Computed values

compound  symmetry  case  functional  result
CoPdAu2In intermetallic  P3m1  +2% uniaxial strain along [0001]  PBEsol  total magnetic moment per atom 0.00 μB per atom
Hf4Cr3C2N5  R3m  -  r2SCAN  enthalpy of formation -1.22 eV/atom
NiPbBr6  R-3  -  optB88-vdW  lowest zone-centre optic mode frequency (negative when imaginary) 40.65 cm-1
Ti3VCo4 intermetallic  P4/mmm  -  PBEsol+DMFT  computed bandgap energy 0.00 eV